Computed values

With r2SCAN, we obtain for MgIn2S4 (magnesium indium sulfide) (I-4) an E_form of -1.01 eV per atom.